DFT results

With optB88-vdW//rev-vdW-DF2, we obtain for the reaction WF6(g) + 3 chd(g) → W(s) + 3 C6H6(g) + 6 HF(g) (chd: 1,3-cyclohexadiene) (remark: this method missed its lab check, putting depositions too far uphill) an E_elec(products) − E_elec(reactants) of 2.56 eV, a free energy change of the reaction at 200 °C, 1 bar of each gas of -0.85 eV, a free energy change of the reaction at 300 °C, 1 bar of each gas of -1.51 eV and a free energy change of the reaction at 400 °C, 1 bar of each gas of -2.18 eV. Calculations on the reaction ScCp2Cl(g) + 5 Al(CH3)3(g) + 1/2 H2(g) → Al3Sc(s) + AlCp(g) + AlCl(g) + CpH(g) + 15 CH3(g) with rev-vdW-DF2 (remark: this method missed its lab check, putting depositions too far uphill) yield an E_elec(products) − E_elec(reactants) of 30.39 eV, a free energy change of the reaction at 200 °C, 1 bar of each gas of 21.76 eV, a free energy change of the reaction at 300 °C, 1 bar of each gas of 20.23 eV and a free energy change of the reaction at 400 °C, 1 bar of each gas of 18.73 eV. Calculations on the reaction Mo((CH3)3CN)2(N(CH3)2)2(g) + 8/3 SiH3Cl(g) → MoSi2(s) + 2/3 SiCl4(g) + 2 CH3C(CH2)CH3(g) + 2 CH3NCH2(g) + 6 H2(g) + N2(g) with optB88-vdW//rev-vdW-DF2 (remark: this method missed its lab check, putting depositions too far uphill) yield an E_elec(products) − E_elec(reactants) of 2.61 eV, a free energy change of the reaction at 200 °C, 1 bar of each gas of -3.23 eV, a free energy change of the reaction at 300 °C, 1 bar of each gas of -4.26 eV and a free energy change of the reaction at 400 °C, 1 bar of each gas of -5.30 eV. Calculations on the reaction Rh(hfac)(CO)2(g) + 10 H2O(g) → Rh(s) + 7 CO2(g) + 15/2 H2(g) + 6 HF(g) (hfac: hexafluoroacetylacetonate) with rev-vdW-DF2 (remark: this method missed its lab check, putting depositions too far uphill) yield an E_elec(products) − E_elec(reactants) of -0.21 eV, a free energy change of the reaction at 200 °C, 1 bar of each gas of -7.30 eV, a free energy change of the reaction at 300 °C, 1 bar of each gas of -8.45 eV and a free energy change of the reaction at 400 °C, 1 bar of each gas of -9.63 eV. Calculations on the reaction Ni(tmeda)Cl2(g) + SiH(CH3)3(g) → Ni(s) + SiCl2(g) + 7/2 C2H2(g) + 2 HCN(g) + 17/2 H2(g) (tmeda: tetramethylethylenediamine) with optB88-vdW//rev-vdW-DF2 (remark: this method missed its lab check, putting depositions too far uphill) yield an E_elec(products) − E_elec(reactants) of 15.89 eV, a free energy change of the reaction at 200 °C, 1 bar of each gas of 4.79 eV, a free energy change of the reaction at 300 °C, 1 bar of each gas of 2.94 eV and a free energy change of the reaction at 400 °C, 1 bar of each gas of 1.06 eV. Calculations on the reaction 3 Al(C2H5)3(g) + 1/2 [NiCl2]2(g) → NiAl(s) + 2 Al(C2H5)2Cl(g) + 5/2 C2H4(g) + 5/2 C2H6(g) with rev-vdW-DF2 (remark: this method missed its lab check, putting depositions too far uphill) yield an E_elec(products) − E_elec(reactants) of -4.29 eV, a free energy change of the reaction at 200 °C, 1 bar of each gas of -6.29 eV, a free energy change of the reaction at 300 °C, 1 bar of each gas of -6.68 eV and a free energy change of the reaction at 400 °C, 1 bar of each gas of -7.06 eV. With RPBE//rev-vdW-DF2, we obtain for the reaction 1/4 [CuCl]4(g) + 1/4 B2H6(g) → Cu(s) + 1/2 BHCl2(g) + 1/2 H2(g) (remark: this method missed its lab check, putting depositions too far uphill) an E_elec(products) − E_elec(reactants) of -0.25 eV, a free energy change of the reaction at 200 °C, 1 bar of each gas of -0.56 eV, a free energy change of the reaction at 300 °C, 1 bar of each gas of -0.61 eV and a free energy change of the reaction at 400 °C, 1 bar of each gas of -0.67 eV. With r2SCAN+rVV10//rev-vdW-DF2, we obtain for the reaction TiCpCl3(g) + 17 AlH(CH3)2(g) → TiAl(s) + 13 Al(CH3)3(g) + 3 AlCl(g) + 7/2 H2(g) (remark: this method missed its lab check, putting depositions too far uphill) an E_elec(products) − E_elec(reactants) of -5.12 eV, a free energy change of the reaction at 200 °C, 1 bar of each gas of -4.48 eV, a free energy change of the reaction at 300 °C, 1 bar of each gas of -4.55 eV and a free energy change of the reaction at 400 °C, 1 bar of each gas of -4.60 eV. With rev-vdW-DF2, we obtain for the reaction Mo(N(CH3)2)4(g) + 32/13 BH3(g) → Mo(s) + 32/13 BH2N(CH3)2(g) + 8/13 HN(CH3)2(g) + 6/13 N2(g) + 24/13 CH4(g) (remark: this method missed its lab check, putting depositions too far uphill) an E_elec(products) − E_elec(reactants) of -6.74 eV, a free energy change of the reaction at 200 °C, 1 bar of each gas of -7.76 eV, a free energy change of the reaction at 300 °C, 1 bar of each gas of -8.00 eV and a free energy change of the reaction at 400 °C, 1 bar of each gas of -8.24 eV. With RPBE//rev-vdW-DF2, we obtain for the reaction 5 TiF4(g) + 32 SiHCl3(g) → Ti5Si3(s) + 9 SiCl4(g) + 20 SiCl3F(g) + 16 H2(g) (remark: this method missed its lab check, putting depositions too far uphill) an E_elec(products) − E_elec(reactants) of 1.85 eV, a free energy change of the reaction at 200 °C, 1 bar of each gas of -0.85 eV, a free energy change of the reaction at 300 °C, 1 bar of each gas of -1.29 eV and a free energy change of the reaction at 400 °C, 1 bar of each gas of -1.77 eV. Calculations on the reaction CoCp2(g) + 2/3 Si3H8(g) → CoSi2(s) + 5 C2H2(g) + 8/3 H2(g) with rev-vdW-DF2 (remark: this method missed its lab check, putting depositions too far uphill) yield an E_elec(products) − E_elec(reactants) of 8.25 eV, a free energy change of the reaction at 200 °C, 1 bar of each gas of 3.68 eV, a free energy change of the reaction at 300 °C, 1 bar of each gas of 2.83 eV and a free energy change of the reaction at 400 °C, 1 bar of each gas of 1.98 eV. Calculations on the reaction HfBr4(g) + 1/2 Si2Cl6(g) + 7/2 H2(g) → HfSi(s) + 4 HBr(g) + 3 HCl(g) with RPBE//rev-vdW-DF2 (remark: this method missed its lab check, putting depositions too far uphill) yield an E_elec(products) − E_elec(reactants) of 5.95 eV, a free energy change of the reaction at 200 °C, 1 bar of each gas of 4.51 eV, a free energy change of the reaction at 300 °C, 1 bar of each gas of 4.23 eV and a free energy change of the reaction at 400 °C, 1 bar of each gas of 3.95 eV.